First-principles data

1. clean monoclinic ZrO2(-111) slab, surface Zr atom (bonded to 6 O, and to S of the adsorbate; 1.3 Å below the adsorbate-free surface's top heavy atom) beside reacted MeSH (split into CH3S (on Zr) and H (on O)), coverage = 0.75/nm2: PBEsol ΔSCF on r²SCAN+rVV10 geometries (remark: its lab check passed, but had no case like this; other products may be lower; less sure for a transition metal in a compound) Zr 3d5/2 BE shift from the substrate signal -0.19 eV